{"formula": "TeZn", "case": "P_Te defect, charge state -1, free-carrier scattering neglected, defect concentration 1 × 10²⁰ cm⁻³, T = 300 K, RTA", "xc": "HSE06 (partly with r2SCAN force constants) + T-matrix and Boltzmann transport", "remark": "the same calculation in r2SCAN missed its lab check on dopants that give free carriers; the defect's scattering is probably a little low", "upper cutoff frequency for 50% of the cumulative phonon thermal conductivity [THz]": 0.92, "phonon mean free path Λ corresponding to a normalized cumulative thermal conductivity of 50% [nm]": 420}